DFT results

SnCdSSe [Pmm2]
functional: DFT-PBE
formation energy: -0.37 eV/atom

TaNbO5 [Pmc21]
functional: DFT-PBEsol
volume per atom: 17.3 Å³/atom